First-principles data

Within DLPNO-CCSD(T)/CBS//B3LYP-D4 plus ωB97M-V/SMD solvation, the aqueous SiH3-H + H2O reaction (Si-H cleavage) (in neat water with 3 additional explicit waters, direct route without adduct formation) (remark: this method missed its lab check; the change with temperature is unreliable) is found to have a log10 of the Eyring rate constant per bond (s⁻¹) in pure water at 80 °C of -9.7 and a log10 of the Eyring rate constant per bond (s⁻¹) in pure water at 160 °C of -6.9. the aqueous cleavage of the Si-Si bond of SiH(OH)-SiH2 in the ring SiH(OH)(SiH2)3 (a cluster model of amorphous silicon) by OH⁻ (explicit solvation by 3 further H2O, 1 mol dm⁻³ etchant, by an associative mechanism) was studied in ωB97M-V/SMD//B3LYP-D4 (remark: this method missed its lab check), where its complexation free energy at 25 °C (reactant complex minus separated reactants) equals -17.5 kJ/mol, its Gibbs free energy of the first transition state (Si-O bond formation) relative to the separated reactants at 25 °C equals 30.1 kJ/mol, its G(first intermediate, adduct) − G(separated reactants) at 25 °C equals -9.1 kJ/mol, its relative Gibbs energy of TS2 (Si-Si cleavage, 25 °C, separated reactants = 0) equals -7.5 kJ/mol, its G(INT2) − G(separated reactants) at 25 °C (bond broken, new group on the center) equals -63.8 kJ/mol and its Gibbs free energy of TS3 (2 H transfers) relative to the separated reactants at 25 °C equals -42.2 kJ/mol. Within HSE06 ΔSCF on r2SCAN+rVV10 geometries, a Si atom (bonded to H and 3 N) of intact adsorbed SiH(NMe2)3 on amorphous Al2O3 with 7.2 F per nm² (coverage 0.90 per nm²) (remark: not checked against measurements; one small patch, and a learned potential made the glass; the surface is metastable, as it has a lower form) is found to have a core-level Si 2p3/2 binding-energy shift (relative to Si bonded to H and 3 N in gaseous SiH(NMe2)3) of 1.54 eV. Within LDA on r2SCAN+rVV10 geometries, a free-standing (001) film of 6 cation layers cut from tetragonal (P42/nmc) Hf0.5Zr0.5O2 (indexed on a 3.6 × 3.6 × 5.2 Å cell, Hf and Zr in alternate planes, with 4 H2O taken up on each face per 26 Å² cell) (remark: the same calculation in r2SCAN+rVV10 missed its lab check; the film left that phase as it relaxed, and what it became depends on the search) is found to have an integral adsorption energy per H2O, starting from the uncovered film (negative for exothermic uptake) of -1.476 eV. Within B2GP-PLYP-D3(BJ)//ωB97X-D3(BJ), the removal of H2O from gaseous SnH2(OH2) to leave SnH2 (remark: not checked against measurements) is found to have a bond cleavage energy at 0 K of 0.46 eV. Within BEEF-vdW on rev-vdW-DF2 geometries, an ordered monolayer of the carboxylic acid C13H23F3O2 (R-COOH → RCOO* + ½ H2, R = 12,12,12-trifluorododecyl) on pristine Mo(110) (remark: not checked against measurements; a small difference, which magnifies errors; at one density or more, a carboxylate has bent over, and binds through its carbon too) is found to have a differential reaction energy per molecule from 3.58 to 4.09 molecules/nm² (negative = favorable) of -1.6 eV and a differential reaction energy per molecule from 4.09 to 4.77 molecules/nm² (negative = favorable) of -1.8 eV. the gas-phase reaction Ti(MeCp)(OEt)3 → Ti(MeCp)(OEt)2 + OEt was studied in a collision-limit estimate on ωB97M(2)//PBE0-D3(BJ) (remark: not checked against measurements), where its log10 of the upper limit to the high-pressure-limit rate constant (s⁻¹) at 200 °C equals -19.8, its log10 of the upper limit to the high-pressure-limit rate constant (s⁻¹) at 300 °C equals -12.6 and its log10 of the upper limit to the high-pressure-limit rate constant (s⁻¹) at 400 °C equals -7.6. Within ωB97M-V//ωB97X-D3(BJ), the gas-phase dissociation ScH(NHMe)2⁺ (rearranged) → Sc(NHMe)2 + H⁺ (remark: not checked against measurements) is found to have a fragmentation energy at 0 K of 10.13 eV. O-site vacancy in a low-density amorphous InGaZnO4 model (5.53 g/cm³) was studied in HSE06 (relaxed in HSE06) (remark: a learned potential made the glass; not checked against measurements), where its σ of the lowest one-hop vacancy barrier over sites, charge +2 equals 0.36 eV. the gas-phase reaction SiH3O⁻ → Si(O)H2 + H⁻ (parent molecule: siloxy radical) was studied in ωB97M-V//ωB97X-D3(BJ) (remark: not checked against measurements), where its fragmentation energy at 0 K equals 3.68 eV. Within scalar-relativistic PBE0, a neutral K atom interacting with a neutral Nb atom in vacuum (collision: head-on, energy: CM frame, electronic state: lowest found) (remark: not checked against measurements) is found to have a r_min(E = 1 eV) of 2.206 Å, a r_min(E = 3 eV) of 1.947 Å, a r_min(E = 10 eV) of 1.641 Å, a r_min(E = 30 eV) of 1.365 Å, a r_min(E = 100 eV) of 1.061 Å and a r_min(E = 300 eV) of 0.811 Å. The reaction Ge-O + HF → Ge-F + H-O of one molecule with one Ge-O bond in amorphous GeO2 (mean over 3 typical bonds) was studied in r2SCAN+rVV10 (remark: this method missed its lab check on reaction energies; a learned potential made the glass; at some sites the attacked bond doesn't fully break), where its energy of reaction from the separated gas molecule and glass, negative when energetically favored equals -0.21 eV. Within a mean-field microkinetic model on r2SCAN+rVV10//rev-vdW-DF2 (worse than guessing on published processes), thermal ALD of IrSi on Si-terminated IrSi(011) (axes b < a < c) from Ir(CH2CHCH2)(CO)3, then SiCl4, then H2 (doses: 10 Pa for 2 s then 100 Pa for 10 s then 100 Pa for 10 s, with 5 s purges) (remark: this model missed its lab check; growth from the precursor alone may be false; the model has no sink for the precursor's carbon, so any that stays limits growth; no growth of IrSi, with solid C favoured; that may be false, as this functional puts deposition too far uphill) is found to have a net number of Ir atoms deposited per unit area per cycle at 100 °C of 0.00 atoms/nm², a net number of Si atoms deposited per unit area per cycle at 100 °C of 0.00 atoms/nm², a net number of Ir atoms deposited per unit area per cycle at 200 °C of 0.00 atoms/nm² and a net number of Si atoms deposited per unit area per cycle at 200 °C of 0.00 atoms/nm². single Ru atom on free-standing ML 1H-WSe2 with one empty Se column was studied in HSE06+rVV10 on r2SCAN+rVV10 geometries (remark: the same calculation in r2SCAN+rVV10 missed its lab check), where its binding energy at the most stable site, relative to the free atom (positive = bound) equals 4.48 eV, its ETS (through-sheet penetration, free atom = 0) equals -2.45 eV, its energy at the most stable site relative to an adatom on the pristine sheet equals -2.53 eV and its energy at the top of the pass-through path measured from the adatom state on the pristine monolayer equals -0.50 eV. Within DFT (r2SCAN), an In atom (bonded to 5 O; to 6 O without the defect; 2.44 Å from the defect) at interstitial H (charge +1; as a hydroxyl; nearest metals Zn at 2.3 Å, In at 2.4 Å, Ga at 2.5 Å, Zn at 2.7 Å and In at 3.0 Å) in amorphous 4:2:3 indium-gallium-zinc oxide (remark: such values missed their lab check, which had only other elements; a learned potential made the glass; includes a lasting rearrangement of the glass) is found to have a C_Q (e²qQ/h) of ¹¹⁵In of -260 MHz and a quadrupolar asymmetry of 0.84. The band of the O-H stretch of OH bonded to Si (the higher in wavenumber of 2 such; one mode per cell) at the reacting site after the step O-H* + SiH2I2 → O-SiH2I* + HI on α-cristobalite SiO2(101) with a single-silanol density of 4.9 nm⁻² (A_cell = 1.6 nm²) was studied in r2SCAN+rVV10 (remark: not checked against measurements; the product may have lower forms), where its absolute IR intensity A per cell (E-field perpendicular to the surface) equals 37 km/mol. Within DFT (r2SCAN), HfO2 (polar orthorhombic Pca2₁) doped with Al on 6.25% of the cation sublattice and charge-balanced by vacancies on 1.56% of O sites (coherently strained (001) film, 0% biaxial, disorder represented by one Hf30Al2O63 quasirandom cell, single ferroelectric domain, 1-axis long, 3-axis parallel to the fluorite-referenced polarization) (remark: not checked against measurements) is found to have a stiffness coefficient C44 of 77 GPa, a stiffness coefficient C55 of 62 GPa and a stiffness coefficient C66 of 102 GPa. O-vacancy defect near the interface of an amorphous Al2O3 film on amorphous InGaZnO4 (1.4 Å into the amorphous Al2O3 from interface 2, total charge +1, reaction: H in the O vacancy → the vacancy + H on a nearby anion) was studied in HSE06 + transition-state theory with a kT/h prefactor (remark: one path at one site in one model; may include a change elsewhere in the stack; more than one step, with one saddle converged; not checked against measurements), where its log10(kf/s⁻¹) with zero-point energy correction at 125 °C equals -15.1 and its log10(kf/s⁻¹) with zero-point energy correction at 400 °C equals -3.4. Within transition-state theory on rev-vdW-DF2//r2SCAN+rVV10, the reaction [C6H5N]H* + MoF6 → [C6H5N]MoF5* + HF at a full inhibitor layer of aniline (bound by aniline → C6H6N* + ½ H2; 4.5 per nm²) on bare TiN(100) (1.78 nm² cell, gas at 10 Pa) (remark: not checked against measurements; from a constrained structure, not a true saddle; the adsorbed precursor is ionized, so this holds only at about one per cell; the top may be a constrained point on the way into the layer; with estimated vibrations) is found to have a log10 of the net rate per site in s⁻¹ at 250 °C, ignoring competing reactions of -10.5, a log10 of the net rate per site in s⁻¹ at 400 °C, ignoring competing reactions of -8.0 and a log10 of the net rate per site in s⁻¹ at 550 °C, ignoring competing reactions of -6.4. Within transition-state theory on HSE06-D3(BJ)//r2SCAN+rVV10, the reaction SiHCl3(g) → SiCl3* + H* (dissociative adsorption) at two bonded surface atoms (bare Ge and bare Ge) on otherwise H-terminated Ge(110) (lateral cell area of 1.36 nm²) (remark: r2SCAN+rVV10 missed its lab check on barriers) is found to have a log10 r (r in s⁻¹ per free site), from the gas phase at 1 Torr and 300 °C of -2.4, a log10 r (r in s⁻¹ per free site), from the gas phase at 1 Torr and 400 °C of -1.9, a log10 r (r in s⁻¹ per free site), from the gas phase at 1 Torr and 500 °C of -1.5, a log10 k (s⁻¹) for barrier crossing from the adsorbed state, 300 °C of 4.1, a log10 k (s⁻¹) for barrier crossing from the adsorbed state, 400 °C of 5.2 and a log10 k (s⁻¹) for barrier crossing from the adsorbed state, 500 °C of 6.0. the reaction Ir(CO)4* → Ir(CO)3* + CO* on Ir(111) was studied in harmonic transition-state theory on r2SCAN+rVV10//rev-vdW-DF2 (remark: the same calculation in rev-vdW-DF2 missed its lab check on barriers; a ligand is bound by another atom than usual), where its log10 k_fwd (s⁻¹) at 200 °C equals 12.1, its log10 k_fwd (s⁻¹) at 300 °C equals 12.3 and its log10 k_fwd (s⁻¹) at 400 °C equals 12.4. the gas-phase reaction NBr → N + Br was studied in a collision-limit estimate on ωB97M-V//PBE0-D3(BJ) (remark: not checked against measurements), where its log10 of the upper limit to the high-pressure-limit rate constant (s⁻¹) at 200 °C equals -7.8, its log10 of the upper limit to the high-pressure-limit rate constant (s⁻¹) at 300 °C equals -3.9 and its log10 of the upper limit to the high-pressure-limit rate constant (s⁻¹) at 400 °C equals -1.1. F on the N site complexed with F on the N site in wurtzite GaN in P63mc, hexagonal (net charge 0 e) was studied in DFT (r2SCAN), where its N Bader charge (one atom, 2.7 Å from the defect center) equals -1.59 e, its N Bader charge (one atom, 3.1 Å from the defect center) equals -1.62 e, its Bader charge of one Ga atom 3.4 Å from the defect center (lower value of the 2 types at that distance) equals 1.05 e, its net Bader charge of one gallium atom located 3.4 Å from the center of the defect, for the higher-valued of 2 kinds of site there equals 1.28 e, its avg. Bader charge (2 N sites, 3.4 Å from defect center) equals -1.60 e and its N Bader charge (one atom, 4.0 Å from the defect center) equals -1.60 e. SiH3-covered Ru(0001) (lateral cell area: 1.02 nm²) was studied in RPBE//rev-vdW-DF2 (remark: a forced packing, past saturation), where its adlayer formation energy per adsorbate at 7.9/nm², with gaseous SiH4 and H2 as reference states equals -0.94 eV. Within RPBE//rev-vdW-DF2, CH3(ads) → CH2(ads) + H(ads) on Si-terminated TaSi2(10-12) (remark: not checked against measurements; the surface itself rearranges) is found to have a reaction energy for separately adsorbed reactants and products of 0.36 eV. Within RPBE//r2SCAN+rVV10, the reaction SiH3* → SiH2* + H* (decomposition of an adsorbed fragment; the group's H moves to a surface Si atom that is three or more bonds from its site, and its Si atom bonds to a surface Si atom that is bonded to its site) at the two atoms of one dimer (Si-SiH3 and Si-H) on otherwise clean Si(001)-2×1, with one C atom in the nearest like top site that isn't bonded to the site (2.36 nm² cell) (remark: r2SCAN+rVV10 missed its lab check on barriers; a bare dimer is flat rather than buckled in some state; a lower path may exist; a spin crossing wasn't calculated; a structure isn't fully relaxed; its electronic state is in doubt) is found to have a barrier height of 1.17 eV. Within ωB97X-D3(BJ), the activated complex in the gas-phase addition reaction between MoO2Cl2 and NH3 that gives MoO(NH2)(OH)Cl2 (singlet-state reaction) is found to have a H-N distance (breaking bond) of 1.42 Å, a Mayer bond order (MBO) of the H–N bond being broken of 0.30, a r(Mo–N) for the bond being formed of 2.15 Å, a MBO(Mo···N) for the bond being formed of 0.81, a r(H–O) for the bond being formed of 1.12 Å and a MBO(H···O) for the bond being formed of 0.61. Within LAK on r2SCAN geometries, a Ga atom (neighbours O at 1.84, 1.85, 1.85 and 1.96 Å; nearest metal Ga at 3.04 Å; 4.51 Å from the defect) at an O vacancy (charge +1; the missing O was bonded to 3 Ga; nearest metals Ga at 1.6 Å, Ga at 2.0 Å, Ga at 2.1 Å, Zn at 3.1 Å and Ga at 3.1 Å) in a-GaZnO (Ga:Zn = 5:1) (remark: a learned potential made the glass; this form is never the stable one in HSE06) is found to have a l = 0 component of the spin population in the atom's PAW augmentation sphere of 0.005 electrons, a spin-up minus spin-down p occupancy of the atom's PAW sphere of 0.003 electrons and a d component of the site-projected spin magnetisation (PAW sphere) of 0.001 electrons. gaseous Ru(NMe2) (name: (dimethylamido)ruthenium) was studied in B2GP-PLYP-D3(BJ)//ωB97X-D3(BJ) (remark: the doublet is spin-contaminated, so the true gap may differ much), where its ΔEel(quartet → doublet) equals 0.52 eV. AlBrCl2(ads) → AlCl2(ads) + Br(ads) on Al3Sc(111) with mixed Al/Sc termination was studied in RPBE//rev-vdW-DF2 (remark: this method puts whole depositions too far uphill), where its reaction energy for separately adsorbed reactants and products equals -0.22 eV. Within PBEsol + Boltzmann transport with a constant mean free path, Nb2PdS6 in C2/m, monoclinic (relaxed using the r2SCAN functional, b the shortest axis and a the longest) (remark: the same calculation in r2SCAN missed its lab check; without dispersion, so weakly bound layers or chains may lie too far apart; it has a gap, or nearly one, in some functional, so may be no metal; the mean Hall coefficient's sign depends on the scattering that is assumed; so anisotropic that a polycrystal's value can lie far from the mean; numerically unsure, as it hardly conducts in one direction) is found to have an ordinary RH at 295 K (low-field limit, directional average, negative if electron-like) of -3.31 ×10⁻¹⁰ m³/C. Within RPBE, a homoepitaxial Ni adatom on Ni(111) under 1.5% biaxial tensile strain (remark: not checked against measurements) is found to have a minimum activation energy for surface diffusion by hopping of 0.094 eV.